Simulation summary

Formula; Case; Functional; Remark; Lower bound on log10 of the ratio of uptake rates, Ru(0001) to Al2O3, at 150 °C; Lower bound on log10 of the ratio of uptake rates, Ru(0001) to Al2O3, at 250 °C; Lower bound on log10 of the ratio of uptake rates, Ru(0001) to Al2O3, at 350 °C; Upper limit of log10(R_Ru(0001)/R_Al2O3) for uptake at 150 °C; Upper limit of log10(R_Ru(0001)/R_Al2O3) for uptake at 250 °C; Upper limit of log10(R_Ru(0001)/R_Al2O3) for uptake at 350 °C
bare Ru(0001) versus amorphous Al2O3 with 7.2 OH per nm²; initial uptake of tricarbonyl(2,3-dimethylbutadiene)ruthenium with no inhibitor, precursor at 10 Pa; transition-state theory on optB88-vdW//r2SCAN+rVV10 (no better than guessing on published processes); "r2SCAN+rVV10 missed its lab check on sticking probabilities; first steps on ideal surfaces, not a film's selectivity; one patch of a glass that a learned potential made; the limits are for a further step that takes 1 s or no time; the slab has a lower form; this approach missed its lab check on selectivity; uptake on Ru(0001) may be too high"; 7.8; 7.4; 7.1; 11.2; 10.1; 9.3